Calculated properties

According to HSE06, Sc3RhO6 (R-3) has a theoretical bandgap energy of 3.89 eV. According to r2SCAN, HfTa3Co2 (Fmm2) has a theoretical bandgap energy of 0.00 eV.